Computed values

CuSiO3 in Pmma, no. 51 was studied in r2SCAN+U, where its compression modulus equals 50 GPa.

Within r²SCAN, NdAl3B4O12 in R32, no. 155 is found to have a crystallographic density D_x of 4.16 g cm⁻³ and a formation energy with respect to competing phases of -13 meV per atom. When it is measured, the density is 4.15 g/cm³ (huntite, from lattice constants).

Within r2SCAN+rVV10, MgNa2SiS4 in C2/c, no. 15 is found to have a modulus of rigidity of 16 GPa and a Young modulus of 41 GPa.

Ca3Li2O4 in R-3m, no. 166 (temperature: 300, grain: 20) was studied in r²SCAN, where its max. principal κ_L (300 K, BTE, r2SCAN) equals 11.13 W/(m·K), its r2SCAN-BTE orientationally averaged lattice thermal conductivity at 300 K in the isotopically pure limit equals 10.76 W/(m·K), its four-phonon contribution to the total scattering rate of heat-carrying phonons at 300 K (BTE, r2SCAN) equals 9.1 %, its κ-weighted median phonon MFP (r2SCAN, BTE, 300 K) equals 19.2 nm, its lattice thermal conductivity κ_a at 300 K from r2SCAN BTE calculations equals 11.13 W/(m·K) and its b-axis κ_l at T = 300 K obtained by solving the BTE with the r²SCAN functional equals 11.13 W/(m·K).

Within evGW0, In2ZnSeS3 in P2/m, no. 10 is found to have a calculated E_gap of 2.6 eV.

LiTaO3 in R-3c was studied in r2SCANh, of the electrons alone, at long wavelengths, where its optical birefringence equals 0.078 and its optical refractive index equals 2.152. Experimentally, LiTaO3 (R3c) has a size of the birefringence of 0.002 (stoichiometric composition) and a refractive index of 2.18 (at 633 nm, zero field).

Within r²SCAN, SnMgNa2 in P63/mmc, no. 194 is found to have a formation energy of -0.3 eV per atom.

2H-GaS was studied in TASK, where its TASK-calculated energy separation between the lowest direct gap and the fundamental gap equals 0.46 eV.

Hf11PtS24 in P-31m, no. 162 was studied in HSE06+D3, where its calculated E_gap equals 1.6 eV.

Within r²SCAN, LaSrKTe7 in Cmcm, no. 63 is found to have a width of the hyperbolic energy window of 2.52 eV, a C* of 17, a perceptual lightness L* of 84, an a* (+ red, − green) of -3, a b* (yellowness/blueness) of 17 and a minimum plasma frequency over polarization directions of 0.02 eV.

Within r2SCAN+rVV10, AlIn2AsSe3 in P2221, no. 17 is found to have an atomic volume of 27 A^3/atom.

the (100) Cd4Se3S surface in Pmn21, no. 31 was studied in r²SCAN, where its surface formation energy equals 0.3 J/m².

Ac2Sb3S2 in Cmcm, no. 63 was studied in r²SCAN, where its atomic volume equals 30 A^3/atom.

SnGa2MgAs4 in I-42m, no. 121 was studied in AMSET without the carriers' screening of phonons (r2SCAN's bands fitted to HSE06's, with spin-orbit coupling), where its S (AMSET, n_e = 10¹⁹ cm⁻³, T = 600 K) equals -119 μV K⁻¹, its 1/τ_POP (electrons, pure crystal, 600 K) equals 16.4 per ps, its relative contribution of polar optical phonons to electron scattering in the pure crystal at 600 K equals 93 % and its σ (AMSET, n_e = 10¹⁹ cm⁻³, T = 600 K) equals 772 S/cm.

the (001) La2Ca2Li12Te3 surface in P4/nmm, no. 129 was studied in GGA-PBEsol, where its surface formation energy equals 0.4 J/m².

RaAg2GeS4 in I222 was studied in r²SCAN, where its interband spacing to the next-higher band at the electron band edge equals 1.92 eV, its minimum VB1–VB2 splitting over states near the VBM equals 1.40 eV, its hole effective mass in the lightest direction equals 0.45 m_0, its highest hole effective mass in any crystal direction equals 0.68 m_0, its energy separation between the VBM and the opposite-spin valence band edge equals 0.00 eV and its splitting between the top two valence bands at the VBM equals 1.50 eV.

Within r2SCAN, for the best-conducting or the mean polarisation, Ru7IrO16 in Immm (remark: above a zero of ε1 at 0.52 eV that is too damped to count) is found to have a lowest plasmon energy for the electric field along the most conductive direction or averaged over directions of 10.51 eV.

Within optB86b-vdW, Ge2SeS in P21/m is found to have a formation energy of -0.3 eV per atom.

Within r2SCAN+rVV10, MgPo in P63mc, no. 186 is found to have a formation energy of -0.7 eV per atom.

Hg2Au2ThRa5 in P4/mmm, no. 123 was studied in GGA-PBEsol, where its crystallographic density D_x equals 9.54 g cm⁻³ and its Fermi-level density of states equals 0.98 per eV per atom.

Within r²SCAN, HfScN2 in P4/nmm, no. 129 is found to have an atomic volume of 11 A^3/atom.

PbGa2O4 in Pnma was studied in GGA-PBEsol, where its total magnetic moment per atom equals 0.0 μB per atom.

BiYTe in P3m1, no. 156 was studied in r2SCAN+rVV10, where its atomic volume equals 34 A^3/atom.

Mo3Nb2Ge3 in I4/m, no. 87 was studied in r²SCAN, where its compression modulus equals 215 GPa.